Calculated properties

InNaS in Pma2 by PBEsol -> density of electronic states g(E) within roughly 0.4 eV on either side of the Fermi level 0.146 states/eV per atom
Ni3RuSi4Ti4 in Pm by PBEsol -> density of electronic states g(E) within roughly 0.4 eV on either side of the Fermi level 0.692 states/eV per atom